dissociative ionization of gas-phase SiFBr$_{3}$ by electron impact to give SiBr$_{3}$⁺ + F + 2e⁻ by ωB97M-V//ωB97X-D3(BJ) (remark: not checked against measurements) => 0 K thermochemical threshold energy 13.96 eV